- PbTi2SnO6 (lead titanium tin oxide) in P4/mmm: MACE-MPA-0 (machine-learned potential) average volume per atom 12.4 Å^3/atom
- RuCoSi2 (ruthenium cobalt silicide) in P4/mmm: DFT-PBEsol a-axis lattice constant 2.875 angstrom, c-axis lattice parameter 5.525 angstrom, ρ_calc 7.858 g/cm^3, mean NN distance 2.434 angstrom, min. Ru–1NN distance 2.510 angstrom, distance from ruthenium to the furthest atom in its first coordination sphere 2.875 angstrom